In2Ga2N3As (Pmm2), +2.4% biaxial strain in the (010) plane by HSE03 -> calculated band gap 0.00 eV
tetragonal KLaHf₂O₆ (P4/mmm) by mBEEF -> formation enthalpy -3.58 eV per atom
spinel GeSi₂N₄ by r2SCAN meta-GGA -> mean atomic volume 8.8 Å³ per atom
cubic ScCu₄In (F4̄3m) by r²SCAN+rVV10 -> DOS within ~0.2 eV of E_F 0.096 states/eV per atom
trigonal Zn₆S₃Se₂Te (P3m1), biaxially strained by +1.5% in the (0001) plane by HSE06 hybrid DFT -> unit cell dimension a 4.044 angstrom, c lattice constant 19.44 angstrom, D_calc 4.669 g/cm^3, mean nearest-neighbor separation 2.414 angstrom, shortest center-to-vertex distance in the Zn coordination polyhedron 2.356 angstrom, longest Zn bond length in the first coordination shell 2.661 angstrom
In2Al2NP3 (Pmm2), +3% uniaxial strain along [010], other dimensions held by DFT (PBEsol) -> minimum optical phonon frequency ω_min at the Γ point (imaginary modes negative) 69.41 cm⁻¹
tetragonal Y₃Au₂Ga (P4/mmm) by r²SCAN+D3(BJ) -> formation enthalpy -0.86 eV per atom
trigonal TaMo₂SiC₄ (P3m1) by r2SCAN meta-GGA -> mean atomic volume 12.5 Å³ per atom
TiNbGa6 (P4/mmm) by WC -> DOS within ~0.2 eV of E_F 0.234 states/eV per atom
tetragonal Ta₃VRh₄ (I4/mmm) by HSE06 hybrid DFT -> mean atomic volume 15.0 Å³ per atom
monoclinic SnGe₃Se₈ (C2) by DFT (PBEsol) -> electron band mass 0.24 m0
monoclinic Rb₂PbCd₂Se₄ (C2/m), under uniaxial strain of +1% in the [010] direction by PET-OMat-S+D3(BJ) (machine-learned potential) -> total energy per atom referenced to zero strain 0.395 meV atom⁻¹, stress along the uniaxial loading direction (positive for tension) 0.411 GPa
Ni5Au (P4/mmm) by PET-OMat-S (machine-learned potential) -> mean atomic volume 12.0 Å³ per atom
hexagonal CsLiS (P6̄m2) by r2SCAN meta-GGA -> electron band mass 0.36 m0
trigonal Mg₂LuAs₂ (P3̄m1) by SOGGA -> DOS within ~0.2 eV of E_F 0.337 states/eV per atom
Ca3Zn3S4Te2 (P3m1) by TASK -> electron band mass 0.33 m0
orthorhombic CdHgZnSe₃ (Imm2) by r2SCAN meta-GGA -> calculated band gap 0.53 eV
triclinic NaLi₅Cl₃Br₃ (P1) by HSE06 hybrid DFT -> D_calc 2.308 g/cm^3, mean nearest-neighbor separation 2.446 angstrom, unit cell dimension a 5.806 angstrom, lattice constant b 7.043 angstrom, c lattice constant 8.170 angstrom, mean Li–neighbor distance (4 nearest neighbors) 2.468 angstrom
rhombohedral SrPbF₆ (R3̄) by SevenNet-l3i5 (machine-learned potential) -> minimum optical phonon frequency ω_min at the Γ point (imaginary modes negative) 61.73 cm⁻¹
rhombohedral KLi₂As (R3m) by BLYP -> minimum optical phonon frequency ω_min at the Γ point (imaginary modes negative) 56.91 cm⁻¹
trigonal In₂Se (P3̄m1), biaxially strained by -1.5% in the (112̄0) plane by HSEsol (remark: without LO-TO splitting) -> highest phonon wavenumber at q = 0 (without LO–TO splitting) 136 cm⁻¹
SrAuCuGe2 (I-4m2), +1.5% biaxial strain in the (001) plane by PET-OMat-S (machine-learned potential) -> total energy per atom referenced to zero strain 2.640 meV atom⁻¹, mean in-plane normal stress in the tension-positive convention 1.295 GPa
triclinic HfScAu₈Zn₂ (P1̄), at a pressure of 3 GPa by DFT (PBEsol) (remark: without LO-TO splitting) -> highest phonon wavenumber at q = 0 (without LO–TO splitting) 245 cm⁻¹
trigonal KLaSrF₆ (P3) by PET-MAD-S 1.6 (machine-learned potential) (remark: doubtful; without LO-TO splitting) -> highest phonon wavenumber at q = 0 (without LO–TO splitting) 396 cm⁻¹